First-principles data

formula	space group	case	method	surface energy γ [J/m²]
rhombohedral CuPd3	#166	(0001) surface plane	r²SCAN	1.41
Mg3Nb2O8	C2/c	(111) surface	r²SCAN	1.10
orthorhombic FeVAs2	#26	(011) surface plane	r²SCAN	1.04
triclinic TeSe	#1	(011) surface plane	r²SCAN+rVV10	0.27
monoclinic GaSbB2O6	#5	(10-1) surface plane	r²SCAN	0.78
tetragonal double perovskite TaYBa2O6	-	(110) surface plane	r²SCAN	1.13
ZnGaAsS	R3m	(01-18) surface	r²SCAN+rVV10	0.75
tetragonal Hf3Ge2	#127	(201) surface plane	r²SCAN	1.93
Hf3Al4C6	R-3m	(0001) surface	GGA-PBEsol	1.19
hexagonal Ni7B3	#186	(0001) surface plane, NSP calculation	r²SCAN	2.48
cubic Mo24W7Sc	#225	(311) surface plane	r²SCAN	3.39
trigonal GeSiTe3	#162	(0001) surface plane	r²SCAN	0.05
orthorhombic Co5Sc6	#71	(011) surface plane	r²SCAN	1.55
NbNiAs	Pnma	(112) surface, no spin	r²SCAN+rVV10	1.75
orthorhombic CNSOF5	#62	(012) surface plane	r²SCAN+rVV10	0.11
double perovskite IrCoLa2O6	-	(10-2) surface plane	r²SCAN	1.38